Q: What does GGA-PBEsol give for Ca3SiS (space group Imma)?
A: The ΔEf is -1.02 eV atom⁻¹.